{"compound": "dimerized Si(100)-(2×1) with one terminal Si-H bond per dimer atom", "system": "etch step (*Si)2(*SiH)Si(OH) + H2O(g) → (*Si)(*SiH)Si(OH)2 + *SiH (H2O breaking the Si-Si back bond), simulation cell of 1.18 nm²", "method": "transition-state theory on HSE06-D3(BJ)//r2SCAN+rVV10", "remark": "r2SCAN+rVV10 missed its lab check on barriers", "log10 of the reaction rate per free site in s⁻¹ from the gas phase at 1 Torr and 25 °C": -17.8, "log10 of the reaction rate per free site in s⁻¹ from the gas phase at 1 Torr and 250 °C": -9.5, "log10 of the reaction rate per free site in s⁻¹ from the gas phase at 1 Torr and 600 °C": -4.9, "decadic logarithm of the barrier-crossing rate constant in s⁻¹ from the adsorbed state at 25 °C": -15.1, "decadic logarithm of the barrier-crossing rate constant in s⁻¹ from the adsorbed state at 250 °C": -3.9, "decadic logarithm of the barrier-crossing rate constant in s⁻¹ from the adsorbed state at 600 °C": 2.1}
{"compound": "α-cristobalite SiO2(101) with 4.9 single silanols per nm²", "system": "etch step (*O)3GeF + HCl(g) → (*O)2GeClF + *OH (HCl breaking the Ge-O back bond; Ge in place of the reacting Si atom), 1.63 nm² cell", "method": "transition-state theory on r2SCAN+rVV10", "remark": "this method missed its lab check on barriers", "log10 of the reaction rate per free site in s⁻¹ from the gas phase at 1 Torr and 25 °C": -6.5, "log10 of the reaction rate per free site in s⁻¹ from the gas phase at 1 Torr and 250 °C": -2.7, "log10 of the reaction rate per free site in s⁻¹ from the gas phase at 1 Torr and 600 °C": -0.6, "decadic logarithm of the barrier-crossing rate constant in s⁻¹ from the adsorbed state at 25 °C": -1.7, "decadic logarithm of the barrier-crossing rate constant in s⁻¹ from the adsorbed state at 250 °C": 3.9, "decadic logarithm of the barrier-crossing rate constant in s⁻¹ from the adsorbed state at 600 °C": 6.9}